Computed values

Crystal; System; Method; Remark; Result
amorphous In-Ga-Zn oxide (In:Ga:Zn = 4:1:1); O atom (neighbours Ga at 1.89 Å (which has 5 O), In at 2.07 Å (5 O), In at 2.24 Å (5 O)), defect-free, quenched sample 5, 1 eV broadening, energy scale calibrated to ZnO's measured peak; r2SCAN with a full core hole; "such values missed their lab check; a learned potential made the glass"; "onset of the O K-edge absorption (where the cross-section reaches 0.25 Mb) 531.28 eV; centroid of the O K-edge absorption (over 528 to 548 eV) 538.36 eV; peak energy of the O K-edge absorption (1st of 3 peaks) 533.3 eV; peak energy of the O K-edge absorption (2nd of 3 peaks) 537.3 eV; peak energy of the O K-edge absorption (3rd of 3 peaks) 544.6 eV"
amorphous InGaZnO4 generated with a cooling rate of 3 K/ps; mean spectrum of 8 random O atoms, defect-free, quenched sample 7, 1 eV broadening, energy scale calibrated to ZnO's measured peak; r2SCAN with half a core hole; "such values missed their lab check; a learned potential made the glass"; "onset of the O K-edge absorption (where the cross-section reaches 0.25 Mb) 532.07 eV; centroid of the O K-edge absorption (over 528 to 548 eV) 538.97 eV; peak energy of the O K-edge absorption (the only peak) 536.0 eV"
amorphous InGaZnO_x (In/Ga/Zn molar ratio 3/2/1); O atom (neighbours Ga at 1.82 Å (which has 4 O), In at 2.15 Å (6 O), In at 2.36 Å (6 O)), defect-free, quenched sample 7, 1 eV broadening, energy scale calibrated to ZnO's measured peak; r2SCAN with half a core hole; "such values missed their lab check; a learned potential made the glass"; "onset of the O K-edge absorption (where the cross-section reaches 0.25 Mb) 531.61 eV; centroid of the O K-edge absorption (over 528 to 548 eV) 538.27 eV; peak energy of the O K-edge absorption (1st of 4 peaks) 533.7 eV; peak energy of the O K-edge absorption (2nd of 4 peaks) 536.6 eV; peak energy of the O K-edge absorption (3rd of 4 peaks) 539.1 eV; peak energy of the O K-edge absorption (4th of 4 peaks) 546.1 eV"
amorphous indium-zinc oxide (1:5 In:Zn); O atom (neighbours Zn at 1.92 Å (which has 5 O), Zn at 1.93 Å (4 O), Zn at 1.95 Å (4 O), Zn at 2.06 Å (5 O)), defect-free, quenched sample 1, 1 eV broadening, energy scale calibrated to ZnO's measured peak; r2SCAN with a full core hole; "such values missed their lab check; a learned potential made the glass"; "onset of the O K-edge absorption (where the cross-section reaches 0.25 Mb) 532.51 eV; centroid of the O K-edge absorption (over 528 to 548 eV) 538.80 eV; peak energy of the O K-edge absorption (1st of 3 peaks) 536.0 eV; peak energy of the O K-edge absorption (2nd of 3 peaks) 538.8 eV; peak energy of the O K-edge absorption (3rd of 3 peaks) 543.2 eV"
amorphous indium-zinc oxide (5:1 In:Zn); "O atom (neighbours In at 2.10 Å (which has 5 O), In at 2.14 Å (5 O), In at 2.19 Å (5 O); 3.18 Å from the defect) at an O vacancy (charge +2; the missing O was bonded to 3 In; nearest metals In at 2.3 Å, In at 2.5 Å, In at 3.2 Å, In at 3.6 Å and In at 3.7 Å), 1 eV broadening, energy scale calibrated to ZnO's measured peak"; r2SCAN with half a core hole; "such values missed their lab check; a learned potential made the glass; includes a lasting rearrangement of the glass"; "onset of the O K-edge absorption (where the cross-section reaches 0.25 Mb) 530.69 eV; centroid of the O K-edge absorption (over 528 to 548 eV) 538.12 eV; peak energy of the O K-edge absorption (1st of 5 peaks) 531.8 eV; peak energy of the O K-edge absorption (2nd of 5 peaks) 534.6 eV; peak energy of the O K-edge absorption (3rd of 5 peaks) 536.7 eV; peak energy of the O K-edge absorption (4th of 5 peaks) 538.6 eV"
amorphous indium-gallium oxide (1:2 In:Ga); O atom (neighbours Ga at 1.79 Å (which has 4 O), Ga at 1.89 Å (5 O), Ga at 2.00 Å (6 O)), defect-free, quenched sample 2, 1 eV broadening, energy scale calibrated to ZnO's measured peak; r2SCAN with half a core hole; "such values missed their lab check; a learned potential made the glass"; "onset of the O K-edge absorption (where the cross-section reaches 0.25 Mb) 533.20 eV; centroid of the O K-edge absorption (over 528 to 548 eV) 539.30 eV; peak energy of the O K-edge absorption (1st of 4 peaks) 535.0 eV; peak energy of the O K-edge absorption (2nd of 4 peaks) 538.1 eV; peak energy of the O K-edge absorption (3rd of 4 peaks) 540.9 eV; peak energy of the O K-edge absorption (4th of 4 peaks) 545.5 eV"
amorphous gallium-zinc oxide (1:5 Ga:Zn); O atom (neighbours Ga at 1.88 Å (which has 4 O), Zn at 1.91 Å (4 O), Zn at 2.04 Å (5 O), Zn at 2.12 Å (5 O)), defect-free, quenched sample 3, 1 eV broadening, energy scale calibrated to ZnO's measured peak; r2SCAN with a full core hole; "such values missed their lab check; a learned potential made the glass"; "onset of the O K-edge absorption (where the cross-section reaches 0.25 Mb) 532.34 eV; centroid of the O K-edge absorption (over 528 to 548 eV) 538.68 eV; peak energy of the O K-edge absorption (the only peak) 535.4 eV"
amorphous InGaZnO_x (In/Ga/Zn molar ratio 3/1/1); O atom (neighbours Ga at 1.83 Å (which has 4 O), Zn at 1.95 Å (4 O), In at 2.08 Å (5 O)), defect-free, quenched sample 8, 1 eV broadening, energy scale calibrated to ZnO's measured peak; r2SCAN with a full core hole; "such values missed their lab check; a learned potential made the glass"; "onset of the O K-edge absorption (where the cross-section reaches 0.25 Mb) 532.06 eV; centroid of the O K-edge absorption (over 528 to 548 eV) 538.69 eV; peak energy of the O K-edge absorption (1st of 3 peaks) 533.8 eV; peak energy of the O K-edge absorption (2nd of 3 peaks) 535.5 eV; peak energy of the O K-edge absorption (3rd of 3 peaks) 543.9 eV"
amorphous gallium-zinc oxide (1:2 Ga:Zn); "O atom (neighbours Ga at 1.87 Å (which has 4 O), Zn at 1.96 Å (4 O), Zn at 2.03 Å (4 O), Zn at 2.12 Å (4 O); 2.69 Å from the defect) at an O vacancy (charge +2; the missing O was bonded to 1 Ga and 2 Zn; nearest metals Zn at 2.3 Å, Zn at 2.6 Å, Ga at 2.9 Å, Zn at 3.1 Å and Zn at 3.1 Å), 1 eV broadening, energy scale calibrated to ZnO's measured peak"; r2SCAN with half a core hole; "such values missed their lab check; a learned potential made the glass"; "onset of the O K-edge absorption (where the cross-section reaches 0.25 Mb) 532.70 eV; centroid of the O K-edge absorption (over 528 to 548 eV) 538.82 eV; peak energy of the O K-edge absorption (the only peak) 536.9 eV"
amorphous In-Ga oxide (In:Ga = 3:1); O atom (neighbours Ga at 1.91 Å (which has 4 O), In at 2.21 Å (6 O), In at 2.21 Å (5 O), In at 2.25 Å (5 O)), defect-free, quenched sample 8, 1 eV broadening, energy scale calibrated to ZnO's measured peak; r2SCAN with a full core hole; "such values missed their lab check; a learned potential made the glass"; "onset of the O K-edge absorption (where the cross-section reaches 0.25 Mb) 531.92 eV; centroid of the O K-edge absorption (over 528 to 548 eV) 538.50 eV; peak energy of the O K-edge absorption (1st of 2 peaks) 534.6 eV; peak energy of the O K-edge absorption (2nd of 2 peaks) 538.6 eV"
amorphous gallium-zinc oxide (1:1 Ga:Zn); O atom (neighbours Ga at 1.90 Å (which has 4 O), Zn at 2.01 Å (4 O), Zn at 2.06 Å (4 O), Zn at 2.12 Å (4 O)), defect-free, quenched sample 8, 1 eV broadening, energy scale calibrated to ZnO's measured peak; r2SCAN with half a core hole; "such values missed their lab check; a learned potential made the glass"; "onset of the O K-edge absorption (where the cross-section reaches 0.25 Mb) 532.69 eV; centroid of the O K-edge absorption (over 528 to 548 eV) 538.80 eV; peak energy of the O K-edge absorption (1st of 2 peaks) 535.1 eV; peak energy of the O K-edge absorption (2nd of 2 peaks) 538.0 eV"
amorphous indium-zinc oxide (2:1 In:Zn); "O atom (neighbours In at 2.02 Å (which has 4 O), In at 2.08 Å (5 O), In at 2.32 Å (6 O), In at 2.44 Å (6 O); 2.48 Å from the defect) at an O vacancy (charge +2; the missing O was bonded to 3 In; nearest metals In at 2.3 Å, In at 2.3 Å, In at 2.4 Å, Zn at 3.1 Å and In at 3.6 Å), 1 eV broadening, energy scale calibrated to ZnO's measured peak"; r2SCAN with half a core hole; "such values missed their lab check; a learned potential made the glass"; "onset of the O K-edge absorption (where the cross-section reaches 0.25 Mb) 530.68 eV; centroid of the O K-edge absorption (over 528 to 548 eV) 538.18 eV; peak energy of the O K-edge absorption (1st of 2 peaks) 534.0 eV; peak energy of the O K-edge absorption (2nd of 2 peaks) 539.1 eV"
amorphous In-Zn oxide (In:Zn = 1:2); O atom (neighbours Zn at 1.91 Å (which has 4 O), In at 2.09 Å (6 O), In at 2.10 Å (6 O)), defect-free, quenched sample 5, 1 eV broadening, energy scale calibrated to ZnO's measured peak; LAK with a full core hole on r2SCAN geometries; "such values missed their lab check; a learned potential made the glass"; "onset of the O K-edge absorption (where the cross-section reaches 0.25 Mb) 531.43 eV; centroid of the O K-edge absorption (over 528 to 548 eV) 538.14 eV; peak energy of the O K-edge absorption (1st of 2 peaks) 533.1 eV; peak energy of the O K-edge absorption (2nd of 2 peaks) 536.2 eV"
amorphous gallium-zinc oxide (5:1 Ga:Zn); O atom (neighbours Ga at 1.83 Å (which has 5 O), Ga at 1.84 Å (4 O), Zn at 2.11 Å (5 O)), defect-free, quenched sample 3, 1 eV broadening, energy scale calibrated to ZnO's measured peak; r2SCAN with half a core hole; "such values missed their lab check; a learned potential made the glass"; "onset of the O K-edge absorption (where the cross-section reaches 0.25 Mb) 532.58 eV; centroid of the O K-edge absorption (over 528 to 548 eV) 538.92 eV; peak energy of the O K-edge absorption (the only peak) 536.4 eV"
amorphous InGaZnO_x (In/Ga/Zn molar ratio 1/1/2); O atom (neighbours In at 2.09 Å (which has 5 O), In at 2.11 Å (6 O), In at 2.18 Å (5 O)), defect-free, quenched sample 7, rearranged to a lower form, 1 eV broadening, energy scale calibrated to ZnO's measured peak; LAK with a full core hole on r2SCAN geometries; "such values missed their lab check; a learned potential made the glass"; "onset of the O K-edge absorption (where the cross-section reaches 0.25 Mb) 530.93 eV; centroid of the O K-edge absorption (over 528 to 548 eV) 538.20 eV; peak energy of the O K-edge absorption (1st of 4 peaks) 532.4 eV; peak energy of the O K-edge absorption (2nd of 4 peaks) 536.2 eV; peak energy of the O K-edge absorption (3rd of 4 peaks) 539.7 eV; peak energy of the O K-edge absorption (4th of 4 peaks) 541.4 eV"
amorphous indium-gallium oxide (2:1 In:Ga); O atom (neighbours Ga at 2.04 Å (which has 6 O), In at 2.12 Å (5 O), In at 2.19 Å (6 O), In at 2.26 Å (7 O)), defect-free, quenched sample 2, 1 eV broadening, energy scale calibrated to ZnO's measured peak; r2SCAN with half a core hole; "such values missed their lab check; a learned potential made the glass"; "onset of the O K-edge absorption (where the cross-section reaches 0.25 Mb) 532.00 eV; centroid of the O K-edge absorption (over 528 to 548 eV) 538.34 eV; peak energy of the O K-edge absorption (1st of 3 peaks) 534.3 eV; peak energy of the O K-edge absorption (2nd of 3 peaks) 539.0 eV; peak energy of the O K-edge absorption (3rd of 3 peaks) 540.8 eV"
amorphous InGaZnO_x (In/Ga/Zn molar ratio 5/1/3); O atom (neighbours Ga at 1.85 Å (which has 4 O), In at 2.15 Å (6 O), In at 2.20 Å (5 O)), defect-free, quenched sample 5, 1 eV broadening, energy scale calibrated to ZnO's measured peak; r2SCAN with half a core hole; "such values missed their lab check; a learned potential made the glass"; "onset of the O K-edge absorption (where the cross-section reaches 0.25 Mb) 531.43 eV; centroid of the O K-edge absorption (over 528 to 548 eV) 538.41 eV; peak energy of the O K-edge absorption (1st of 2 peaks) 533.6 eV; peak energy of the O K-edge absorption (2nd of 2 peaks) 536.9 eV"
amorphous In-Ga-Zn oxide (In:Ga:Zn = 1:3:2); O atom (neighbours Ga at 1.88 Å (which has 4 O), Ga at 1.96 Å (5 O), In at 2.20 Å (5 O), Zn at 2.37 Å (5 O)), defect-free, quenched sample 5, 1 eV broadening, energy scale calibrated to ZnO's measured peak; r2SCAN with half a core hole; "such values missed their lab check; a learned potential made the glass"; "onset of the O K-edge absorption (where the cross-section reaches 0.25 Mb) 532.16 eV; centroid of the O K-edge absorption (over 528 to 548 eV) 539.01 eV; peak energy of the O K-edge absorption (1st of 3 peaks) 534.2 eV; peak energy of the O K-edge absorption (2nd of 3 peaks) 536.2 eV; peak energy of the O K-edge absorption (3rd of 3 peaks) 541.5 eV"
amorphous indium-gallium oxide (1:5 In:Ga); O atom (neighbours Ga at 1.84 Å (which has 4 O), Ga at 1.88 Å (5 O), Ga at 2.07 Å (5 O)), defect-free, quenched sample 1, 1 eV broadening, energy scale calibrated to ZnO's measured peak; r2SCAN with half a core hole; "such values missed their lab check; a learned potential made the glass"; "onset of the O K-edge absorption (where the cross-section reaches 0.25 Mb) 532.75 eV; centroid of the O K-edge absorption (over 528 to 548 eV) 539.35 eV; peak energy of the O K-edge absorption (1st of 4 peaks) 534.6 eV; peak energy of the O K-edge absorption (2nd of 4 peaks) 536.2 eV; peak energy of the O K-edge absorption (3rd of 4 peaks) 539.9 eV; peak energy of the O K-edge absorption (4th of 4 peaks) 545.0 eV"
amorphous InGaZnO_x (In/Ga/Zn molar ratio 1/4/1); O atom (neighbours Ga at 1.81 Å (which has 4 O), Ga at 1.86 Å (5 O), In at 2.38 Å (6 O)), defect-free, quenched sample 8, 1 eV broadening, energy scale calibrated to ZnO's measured peak; r2SCAN with half a core hole; "such values missed their lab check; a learned potential made the glass"; "onset of the O K-edge absorption (where the cross-section reaches 0.25 Mb) 532.36 eV; centroid of the O K-edge absorption (over 528 to 548 eV) 538.81 eV; peak energy of the O K-edge absorption (1st of 3 peaks) 534.5 eV; peak energy of the O K-edge absorption (2nd of 3 peaks) 536.7 eV; peak energy of the O K-edge absorption (3rd of 3 peaks) 540.0 eV"
amorphous gallium-zinc oxide (2:1 Ga:Zn); O atom (neighbours Ga at 1.85 Å (which has 4 O), Ga at 1.87 Å (4 O), Ga at 1.97 Å (5 O)) (the higher in binding energy of 2 such), defect-free, quenched sample 3, 1 eV broadening, energy scale calibrated to ZnO's measured peak; r2SCAN with a full core hole; "such values missed their lab check; a learned potential made the glass"; "onset of the O K-edge absorption (where the cross-section reaches 0.25 Mb) 533.12 eV; centroid of the O K-edge absorption (over 528 to 548 eV) 538.58 eV; peak energy of the O K-edge absorption (1st of 2 peaks) 535.3 eV; peak energy of the O K-edge absorption (2nd of 2 peaks) 538.5 eV"
amorphous InGaZnO_x (In/Ga/Zn molar ratio 10/1/1); O atom (neighbours In at 1.97 Å (which has 5 O), In at 2.10 Å (6 O), In at 2.20 Å (5 O)), defect-free, quenched sample 5, 1 eV broadening, energy scale calibrated to ZnO's measured peak; LAK with a full core hole on r2SCAN geometries; "such values missed their lab check; a learned potential made the glass"; "onset of the O K-edge absorption (where the cross-section reaches 0.25 Mb) 530.68 eV; centroid of the O K-edge absorption (over 528 to 548 eV) 538.70 eV; peak energy of the O K-edge absorption (1st of 4 peaks) 532.2 eV; peak energy of the O K-edge absorption (2nd of 4 peaks) 534.3 eV; peak energy of the O K-edge absorption (3rd of 4 peaks) 538.8 eV; peak energy of the O K-edge absorption (4th of 4 peaks) 544.9 eV"
amorphous InGaZnO_x (In/Ga/Zn molar ratio 1/2/1); O atom (neighbours Ga at 1.86 Å (which has 4 O), Ga at 1.88 Å (4 O), Zn at 2.08 Å (4 O)), defect-free, quenched sample 5, rearranged to a lower form, 1 eV broadening, energy scale calibrated to ZnO's measured peak; r2SCAN with half a core hole; "such values missed their lab check; a learned potential made the glass"; "onset of the O K-edge absorption (where the cross-section reaches 0.25 Mb) 532.29 eV; centroid of the O K-edge absorption (over 528 to 548 eV) 538.90 eV; peak energy of the O K-edge absorption (1st of 3 peaks) 535.6 eV; peak energy of the O K-edge absorption (2nd of 3 peaks) 538.3 eV; peak energy of the O K-edge absorption (3rd of 3 peaks) 545.0 eV"
amorphous InGaZnO_x (In/Ga/Zn molar ratio 5/1/6); "O atom (neighbours Ga at 1.86 Å (which has 3 O), Zn at 1.96 Å (4 O), Zn at 2.02 Å (5 O), Zn at 2.03 Å (5 O); 2.9 Å from the defect) at an O vacancy (charge 0; the missing O was bonded to 1 In, 1 Ga and 2 Zn; nearest metals Ga at 1.4 Å, Zn at 1.6 Å, Zn at 1.7 Å, In at 2.7 Å and Zn at 3.3 Å), 1 eV broadening, energy scale calibrated to ZnO's measured peak"; r2SCAN with a full core hole; "such values missed their lab check; a learned potential made the glass"; "onset of the O K-edge absorption (where the cross-section reaches 0.25 Mb) 532.33 eV; centroid of the O K-edge absorption (over 528 to 548 eV) 538.64 eV; peak energy of the O K-edge absorption (the only peak) 536.3 eV"
amorphous In-Zn oxide (In:Zn = 1:1); "O atom (of a hydroxyl; neighbours Zn at 1.90 Å (which has 4 O), Zn at 2.03 Å (4 O), In at 2.35 Å (5 O); H at 1.002 Å; 1.0 Å from the defect) at interstitial H (charge +1; as a hydroxyl; nearest metals Zn at 2.5 Å, Zn at 2.5 Å, In at 2.7 Å, In at 3.0 Å and In at 3.0 Å), 1 eV broadening, energy scale calibrated to ZnO's measured peak"; r2SCAN with a full core hole; "such values missed their lab check; a learned potential made the glass"; "onset of the O K-edge absorption (where the cross-section reaches 0.25 Mb) 533.59 eV; centroid of the O K-edge absorption (over 528 to 548 eV) 539.53 eV; peak energy of the O K-edge absorption (1st of 2 peaks) 535.9 eV; peak energy of the O K-edge absorption (2nd of 2 peaks) 538.5 eV"
amorphous InGaZnO_x (In/Ga/Zn molar ratio 2/3/1); O atom (neighbours In at 2.09 Å (which has 5 O), In at 2.09 Å (5 O), Ga at 2.09 Å (6 O)), defect-free, quenched sample 4, 1 eV broadening, energy scale calibrated to ZnO's measured peak; r2SCAN with half a core hole; "such values missed their lab check; a learned potential made the glass"; "onset of the O K-edge absorption (where the cross-section reaches 0.25 Mb) 530.98 eV; centroid of the O K-edge absorption (over 528 to 548 eV) 538.37 eV; peak energy of the O K-edge absorption (1st of 4 peaks) 532.9 eV; peak energy of the O K-edge absorption (2nd of 4 peaks) 534.9 eV; peak energy of the O K-edge absorption (3rd of 4 peaks) 539.5 eV; peak energy of the O K-edge absorption (4th of 4 peaks) 545.2 eV"
amorphous In-Ga oxide (In:Ga = 1:1); random O atom, defect-free; LAK with a full core hole on r2SCAN geometries; "such values missed their lab check; a learned potential made the glass"; "onset of the O K-edge absorption (where the cross-section reaches 0.25 Mb, with 1 eV broadening, calibrated to ZnO's measured peak, mean over 64 sites) 532.06 eV; onset of the O K-edge absorption (where the cross-section reaches 0.25 Mb, with 1 eV broadening, calibrated to ZnO's measured peak, lowest of 64 sites) 530.95 eV; onset of the O K-edge absorption (where the cross-section reaches 0.25 Mb, with 1 eV broadening, calibrated to ZnO's measured peak, highest of 64 sites) 533.08 eV; scatter (1σ) of the onset of the O K-edge absorption (over 64 sites) 0.48 eV; onset of the O K-edge absorption (where the cross-section reaches 0.25 Mb, with 1 eV broadening, calibrated to ZnO's measured peak, mean over the 15 sites where it's bonded to 2 In and 1 Ga) 531.82 eV; onset of the O K-edge absorption (where the cross-section reaches 0.25 Mb, with 1 eV broadening, calibrated to ZnO's measured peak, mean over the 12 sites where it's bonded to 2 In and 2 Ga) 532.32 eV"
amorphous In-Ga-Zn oxide (In:Ga:Zn = 2:1:3); O atom (neighbours Ga at 1.88 Å (which has 5 O), In at 2.19 Å (6 O), In at 2.22 Å (6 O), In at 2.29 Å (6 O)), defect-free, quenched sample 5, 1 eV broadening, energy scale calibrated to ZnO's measured peak; r2SCAN with a full core hole; "such values missed their lab check; a learned potential made the glass"; "onset of the O K-edge absorption (where the cross-section reaches 0.25 Mb) 532.05 eV; centroid of the O K-edge absorption (over 528 to 548 eV) 538.58 eV; peak energy of the O K-edge absorption (1st of 2 peaks) 533.8 eV; peak energy of the O K-edge absorption (2nd of 2 peaks) 539.6 eV"